Mo(CO)2 adsorbed on Si-terminated hexagonal MoSi2(10-11); RPBE//rev-vdW-DF2 (remark: the same calculation in rev-vdW-DF2 missed its lab check; the surface itself rearranges); reaction energy to form it from solid molybdenum and gaseous CH4, H2O and H2 3.72 eV
substitutional Cl on the O site in amorphous In-Zn-O (In:Zn = 1:5), oxygen position formerly bound to four zinc atoms at 1.96, 1.99, 2.01 and 2.09 Å, Fermi level at the bottom of the conduction band, relative to half a molecule each of Cl2 and O2; HSE06 (relaxed in HSE06) (remark: a learned potential made the glass; not checked against measurements; one site in one model; the ion has left its site, so it's more like an interstitial near a neutral vacancy; includes a lasting rearrangement of the glass); E_f (q = -1) 3.57 eV